1. tetragonal Zn2GaAl2 (I4/mmm): linear response in PBEsol electron-phonon coupling constant 0.60